Calculated properties

1. H2 adsorbed on Mo(321) with a precoverage of 2.7 CH2CHCH2 nm⁻², lateral cell area: 1.11 nm²: rev-vdW-DF2 (remark: this method missed its lab check on clean surfaces; it may split as it lands) change in adsorption energy from the clean surface (positive if weaker) 0.22 eV
2. H* on P-precovered, Co/Si-terminated CoSi(100) (5.1 P/nm²), lateral cell area: 1.56 nm²: RPBE//rev-vdW-DF2 (remark: the same calculation in rev-vdW-DF2 missed its lab check on clean surfaces; the clean surface's cell may differ in width) change in adsorption energy from the clean surface (positive if weaker) 0.05 eV
3. Ru(C2H5)Cp(CO)2 adsorbed on Ru(10-15) precovered with 11.8 H per nm², lateral cell area: 1.69 nm²: optB88-vdW//rev-vdW-DF2 (remark: the same calculation in rev-vdW-DF2 missed its lab check on clean surfaces; it binds differently on the clean surface) change in adsorption energy from the clean surface (positive if weaker) 1.44 eV
4. N2O adsorbed on the (111) face of rhodium with an existing adlayer of 1.9 EtCp/nm², lateral cell area: 1.57 nm²: r2SCAN+rVV10//rev-vdW-DF2 (remark: the same calculation in rev-vdW-DF2 missed its lab check on clean surfaces; the slab's lower magnetic state isn't used; the clean surface's cell may differ in width) change in adsorption energy from the clean surface (positive if weaker) -0.27 eV
5. MoO2Cl2 adsorbed on Si-terminated Mo3Si(110) precovered with 17.7 Si per nm², 1.35 nm² cell: optB88-vdW//rev-vdW-DF2 (remark: the same calculation in rev-vdW-DF2 missed its lab check on clean surfaces; the surface itself rearranges; the layer rearranges into a higher form than its reference, and a lower one may exist; an adsorbed state may be short-lived; it may split as it lands; the search may have missed a lower arrangement of the layer) change in adsorption energy from the clean surface (positive if weaker) 0.45 eV
6. Co(acac)2 adsorbed on Si-terminated CoSi2(111) precovered with 5.4 Cl per nm², 1.49 nm² cell, acac: acetylacetonate: rev-vdW-DF2 (remark: this method missed its lab check on clean surfaces; it binds differently on the clean surface) change in adsorption energy from the clean surface (positive if weaker) -0.51 eV
7. SiH2I/C54-TiSi2(111) (Si termination, C6H6 precoverage 1.7 nm⁻²), lateral cell area: 1.82 nm²: RPBE//rev-vdW-DF2 (remark: the same calculation in rev-vdW-DF2 missed its lab check on clean surfaces; the clean surface's cell may differ in width) change in adsorption energy from the clean surface (positive if weaker) -0.04 eV
8. Al(CH3)3_ad on the Al3Sc(111) facet terminated by both Al and Sc and already bearing Br adatoms at an areal density of 7.7 nm⁻², lateral cell area: 1.16 nm²: optB88-vdW//rev-vdW-DF2 (remark: the same calculation in rev-vdW-DF2 missed its lab check on clean surfaces; it binds differently on the clean surface) change in adsorption energy from the clean surface (positive if weaker) 0.50 eV